DFT-PBEsol run on single Rh adatom on chlorinated monoclinic HfO2(-111), with 2.3 terminal Cl and 6.9 bridging Cl per nm², surface reaction allowed (remark: the same calculation in r2SCAN+rVV10 missed its lab check; may include a change of the surface itself; it reacts with the surface, and a lower structure may well be missing) finished: adsorption energy relative to the isolated gas-phase atom (positive = exothermic) = 4.16 eV
r2SCAN+rVV10 run on amorphous HfAl2O5 network, reaction Al-O + NH3 → Al-NH2 + H-O of one molecule with one Al-O bond, at one 1.83 Å bond picked for a low transition state and for a low product, with the attacked Al bonded to 4 O, and the leaving O to 2 Al and 1 Hf at angles of 109° and 132° to the bond (remark: a learned potential made the glass; other bonds change too) finished: ZPE(pre-reaction complex) − ZPE(free molecule) − ZPE(empty glass) = 0.19 eV, zero-point vibrational energy (ZPVE) correction to the saddle-point energy relative to the free molecule and the gas-free glass = 0.04 eV, zero-point energy correction to the reaction energy (relative to the free gas and the empty glass) = 0.14 eV
optB86b-vdW on r2SCAN geometries run on TiAl3 (I4/mmm), Pt on Ti's site, rich limits set by the pure elements or spontaneous vacancies, ignoring other compounds (remark: not checked against measurements) finished: dissolution energy of Pt from bulk Pt (Ti-rich) = 0.15 eV, dissolution energy of Pt from bulk Pt (Al-rich) = -1.46 eV
transition-state theory on rev-vdW-DF2//r2SCAN+rVV10 run on Cu2O(100) with a bridging OH density of 5.6 nm⁻², as a model of the native oxide on Cu, bis(ethylcyclopentadienyl)ruthenium adsorbed on a full inhibitor layer of butanethiol (bound by BuSH + OH* → C4H9S* + H2O; 5.6 per nm²), A = 1.43 nm², P = 10 Pa (remark: not checked against measurements; crowded by its periodic images; with estimated vibrations) finished: common logarithm of the fraction of sites occupied by the intact molecule at equilibrium at 250 °C, disregarding reactions = -10.6
r2SCAN+rVV10 run on 180° domain wall on (010) in ferroelectric orthorhombic Pca2_1 Hf0.5Zr0.5O2 with La substituted for Hf at the wall, with the tetragonal pattern kept and the polar layers in register, cations ordered in planes that alternate along c, at -2% biaxial strain across the polar axis, charge -1, defect at (0, 0, 0) of the non-polar parent's cell, one defect per 53 Å² of wall (remark: not checked against measurements; the periodic cell distorts the wall's potential step; a lower state, in which the wall leaves or distant rows reverse, isn't counted; uncorrected for its images' field, which can attract the wall) finished: binding energy between defect and domain wall, E_b > 0 for attraction = 0.419 eV
B2GP-PLYP-D3(BJ)//ωB97X-D3(BJ) run on gas-phase ion-pair formation e⁻ + VO(OMe) → VO⁺ + OCH3⁻ + e⁻ (remark: not checked against measurements) finished: thermochemical threshold at 0 K = 9.72 eV
ωB97M-V/SMD//B3LYP-D4 run on aqueous Ga-Sb scission with OH⁻ as the etching species (Ga(OH)2(H2O)-SbH2 cluster for GaSb), reactants plus 3 explicit H2O, etchant conc. 1 M, hydrolysis route (remark: this method missed its lab check; includes the metal's uptake of water; the metal may hold too few waters) finished: ΔG of the reactant complex vs. separated reactants (25 °C) = -47.8 kJ/mol, Gibbs free energy of the first transition state (Ga-O bond formation and Ga-Sb bond cleavage) relative to the separated reactants at 25 °C = 27.8 kJ/mol, Gibbs energy of the intermediate relative to the separated reactants (with the bond broken and no new group other than water on the metal, 25 °C) = 14.4 kJ/mol, Gibbs energy ΔG of transition state 2 (transfer of hydrogen) relative to the infinitely separated reactants at 25 °C = 28.2 kJ/mol, G(product complex) − G(separated reactants) at 25 °C = -45.7 kJ/mol
B3LYP-D4/C-PCM with no outer waters run on aqueous [Ga(C2O4)(OH)(H2O)3] complex, octahedral, singlet, ligand bound by 2 carboxyl O; ligand, in any protonation state: oxalate finished: O-H bond distance (most positive H) = 0.973 angstrom, ZPVE = 300.0 kJ/mol, CN_Ga = 6
PBEsol ΔSCF on r2SCAN+rVV10 geometries run on clean Si(100)-p(2×2) with buckled dimers, I atom (bonded to Si of the surface) of reacted TiI4 (split into I3Ti (on Si) and I (on Si)), surface coverage 0.85 nm⁻² (remark: its lab check passed, but had no case like this; other products may be lower) finished: I 3d5/2 core-electron binding energy (CEBE) from the adsorbate-free substrate's vacuum level on a scale anchored to one measured line = 624.38 eV
DFT-PBEsol run on Co (P63/mmc), P randomly substituted for Co, c = 3.1/100 per lattice site, FM starting guess finished: mass per unit volume = 9.39 g/cm³, volumetric strain with respect to the ideal crystal with an equal number of sites (error bar of at least 0.5 percentage points) = -0.2 %
DFT (r2SCAN) run on WSi2 (I4/mmm), unsupported nanowire of diameter 0.8 nm with its axis along [100], made, 12 atoms per unit cell, composition W4Si8 (remark: this method missed its lab check on elements' work functions) finished: work function Φ = 4.63 eV
DFT (r2SCAN) run on single Si vacancy in the near-interface region of HfO2 on (001)-oriented Si, at a depth of 1.7 Å in the Si from interface 1, between its upper (001) surface and HfO2, site bound to 4 Si (remark: one site in one model; a metastable level in HSE06; not converged with the cell's size; the same calculation in HSE06 missed its lab check) finished: ε(0/-1) − E_VBM, Si = 0.46 eV